Within r²SCAN, a (010)-oriented surface of SnCd3K2P4 (No. 8) (4.3 Å film) is found to have an electron affinity of 2.27 eV.

A (010)-oriented surface of In5N2AsSb2 (No. 8) (4.0 Å film) was studied in GGA-PBEsol, where its electron affinity equals 3.65 eV.

An isolated sheet of HfS2Cl2 (No. 12) (1 layer) was studied in LDA, where its electron affinity equals 4.55 eV.

Within HISS, a (11-20)-oriented surface of ZnCaAsH (No. 166) (8.2 Å film) is found to have an electron affinity of 2.45 eV.

A (110)-oriented surface of beta-Ni2P2O7 (14.9 Å film) was studied in HSE (remark: not the ground state), where its electron affinity equals 3.78 eV.

Within rVV10, an isolated sheet of SnGa2I6 (No. 146) (2 layers) is found to have an electron affinity of 4.15 eV.

Within HSE, a (11-20)-oriented surface of Cu2CaSrAs2 (No. 164) (4.2 Å film) is found to have an electron affinity of 2.63 eV.

A (010)-oriented surface of NbCuO3 (No. 2) (18.0 Å film) was studied in r2SCAN+D3(BJ)-ATM, where its electron affinity equals 4.18 eV.

Within TASK, the (10-11) surface of ilmenite-type MgGeO3 (R-3) (16.4 Å film) is found to have an electron affinity of 1.53 eV.

Within SOGGA, a (100)-oriented surface of AuRb3I2 (No. 139) (5.1 Å film) is found to have an electron affinity of 1.77 eV.

A (11-20)-oriented surface of VZnLa2O6 (No. 148) (8.4 Å film) was studied in r²SCAN, where its electron affinity equals 3.46 eV.

Within HSE, a (11-20)-oriented surface of GaBNP (No. 156) (4.8 Å film) is found to have an electron affinity of 3.83 eV.

Within r²SCAN, a (100)-oriented surface of AuCs2Br7 (No. 139) (8.0 Å film) is found to have an electron affinity of 5.12 eV.

A (001)-oriented surface of Lu2Te3 (No. 70) (12.6 Å film) was studied in WC, where its electron affinity equals 3.81 eV.

Within HSE, an isolated sheet of AlLiP2S6 is found to have an electron affinity of 3.24 eV.

A (11-20)-oriented surface of HfMgAs2 (No. 166) (7.6 Å film) was studied in HSE, where its electron affinity equals 3.99 eV.